- ordered Sc0.5In0.125Ga0.375N (#10): PBEsol (remark: doubtful) average ε∞ 10.94
- Ti2Ru2IrRhAl2 (#107): PBEsol polycrystalline longitudinal elastic wave velocity vl 6.261 km/s, transverse sound velocity vt of the polycrystalline aggregate 3.409 km/s, Debye temperature ΘD from the average sound velocity 472.3 K
- ordered WS0.5Se1.5 (#156), neutral sulfur on the tungsten site (S_W) (next to 3 S and 3 Se), 24-atom cell: PBE (remark: doubtful) cell spin magnetic moment 0.498 Bohr magnetons, max. atomic spin moment ms 0.082 Bohr magnetons
- ordered Sc0.5In0.25Ga0.25N (#123): LDA (remark: doubtful: the gap is so narrow that the bands may be crossed or inverted) calculated band gap 0.07 eV
- ordered Ga0.2Al0.8P0.8As0.2(11-20) (#160), 7.8 Å film: SCAN calculated lowest direct band-gap energy E_dir 1.830 eV
- rutile magnesium difluoride(001) (#136), 6.0 Å film: r2SCAN mean NN distance 1.891 Å, distance between the top and bottom atomic planes of the slab 4.671 Å, separation of the closest pair of atoms 1.869 Å
- ordered Zr0.2Ti0.8N (#87), neutral vacancy on the nitrogen sublattice (V_N) (next to 5 Ti and 1 Zr), 30-atom cell, from the pure elements: r2SCAN formation enthalpy 3.19 eV
- Ag2NiSn (P4/nmm), (100) surface, 8.4 Å film: LDA density of states within about 0.2 eV of the Fermi energy 0.450 states/eV per atom
- CuAl2-type Ta2Ni, cobalt on the nickel site (Co_Ni), 12.5% Co: PBEsol a-axis lattice constant 6.148 Å, c-axis length 4.825 Å, average distance from the impurity site to the 10 nearest atoms 2.561 Å, ΔV_atom/V_atom -0.106 %
- indium monoarsenide, slab model of the (110) surface, about 11 Å thick: PBE CBM depth below vacuum 4.16 eV
- thallium telluride Tl2Te5 (#87): MACE-MPA-0 (machine-learned potential) formation energy from the elements -0.07 eV atom⁻¹
- platinum palladium silicide PtPdSi2 (#31), (100) surface plane, 7.1 Å film: PBEsol workfunction 4.80 eV
- WC-type tantalum(IV) carbide (#187): LDA density of states within about 0.2 eV of the Fermi energy 0.797 states/eV per atom, average vF 3.807 10⁵ m/s
- WIrO4 (P-421m): CHGNet 0.3.0 (machine-learned potential) cell volume per atom 11.6 Å3/atom
- VO2, (100) film, about 11 Å thick, with Se for the outermost O: LDA (remark: doubtful) max. atomic spin moment ms 0.755 Bohr magnetons
- chalcopyrite zinc tin diphosphide(110), 6.0 Å film: PBEsol surface energy 0.84 J/m²